K2UO2(C2O4)(SO4)·3H2O in P-1 by r2SCAN+U → Vzz at the U nucleus 108 ×10²¹ V/m², asymmetry parameter η of the U EFG tensor 0.16, Vzz at the S nucleus 4.47 ×10²¹ V/m², asymmetry parameter η of the S EFG tensor 0.11, magnitude of the S quadrupole coupling constant 7.50 MHz, highest pure quadrupole resonance frequency of sulfur 3.76 MHz
Ni2RhPtSi2 in P4mm by DFT (r2SCAN) → E_form -0.70 eV atom⁻¹